Computed values

[ωB97M-V//PBE0-D3(BJ)] gas-phase reaction MoCl5(NCMe) → MoCl5 + MeCN, NCMe: acetonitrile (remark: this method missed its lab check): ΔrG (298 K, 1 bar) = 17 kJ/mol, ΔrG (500 K, 1 bar) = -14 kJ/mol, ΔrG (700 K, 1 bar) = -44 kJ/mol
[ωB97M-V//PBE0-D3(BJ)] gas-phase reaction [In(SiH3)3]2 → 2 In(SiH3)3 (remark: not checked against measurements): ΔrG (298 K, 1 bar) = 16 kJ/mol